r2SCAN+rVV10//rev-vdW-DF2 predicts that Ru(CO)<sub>5</sub>(g) + 5 O<sub>3</sub>(g) → Ru(s) + 5 CO<sub>2</sub>(g) + 5 O<sub>2</sub>(g) (remark: this method missed its lab check, putting depositions too far uphill) has an electronic energy change of the reaction, ΔE of -21.55 eV, a thermodynamic driving force as ΔG of reaction at 200 °C, each gas at 1 bar of -23.66 eV, a thermodynamic driving force as ΔG of reaction at 300 °C, each gas at 1 bar of -24.13 eV and a thermodynamic driving force as ΔG of reaction at 400 °C, each gas at 1 bar of -24.58 eV.